With HSEsol, we obtain for rock salt lead monoselenide (Fm-3m, #225) a calculated Eg of 0.56 eV. Measurements on it find a band gap of 0.26 eV (halite, 298 K).
Calculations on IrCe (P63/mmc, #194) with r2SCAN meta-GGA yield an E_form of -0.87 eV/atom.